DFT results

Crystal; Symmetry; Case; Theory; Remark; Result
reaction GaF₃(g) + Si₂H₆(g) → Ga(SiH₃)F₂(g) + SiH₃F(g); -; -; PBE0-D3(BJ)//ωB97X-D3(BJ); not checked against measurements; heat of reaction ΔH at 298 K -89.8 kJ/mol
the gas-phase reaction ZnMePh → ZnMe + Ph; -; -; CCSD(T)//PBE0-D3(BJ); not checked against measurements; BDE at 298 K 361.6 kJ/mol
gas-phase EI fragmentation pathway CoF(CO) + e⁻ → [CoF]⁺ + CO + 2e⁻; -; -; ωB97M-V//ωB97X-D3(BJ); not checked against measurements; thermochemical threshold E_th(0 K) 10.37 eV
the reaction AlBrI* → AlI* + Br* on Al-terminated γ-TiAl(110); -; -; optB88-vdW//rev-vdW-DF2; this method puts whole depositions too far uphill; energy change of the surface reaction, each species adsorbed on its own 0.21 eV
gas-phase reaction VI4 → VI3 + I; -; -; PBE0-D3(BJ); -; "BDE at 298 K 168.6 kJ/mol; reaction entropy ΔS_r (298 K, 1 bar) 148 J/(mol K)"
bixbyite In₂O₃; Ia3̄; boron in an interstitial position (Bᵢ), with the pure elements as reservoirs; HSE; "a lower state may be missing; not checked against measurements"; "defect formation energy at mid-gap -4.62 eV; preferred defect charge q with the electron chemical potential at mid-gap 3 e; formation energy (charge +3, Fermi level at VBM) -8.53 eV"
Se-substitutional F in freestanding ML 1T-PtSe₂; -; -; HSE; "a hybrid suits the metal reservoir poorly; not checked against measurements"; E_f(q = 0), F₂ gas and solid Se references -0.50 eV
fully passivated Si(100)-2×1 with one NH₂ on each dimer atom along one side of the row and one H on each along the other; -; "band of the symmetric N-H stretch of NH2 bonded to Si (the higher in wavenumber of 2 such; one mode per cell) at the reacting site after the step N-H* + MoO2Cl2 → N-MoO2Cl* + HCl, 1.2 nm² cell"; GGA-PBEsol; "not checked against measurements; the product may have lower forms"; infrared intensity I_⊥ (per cell, field perpendicular to the surface plane) 3.9 km/mol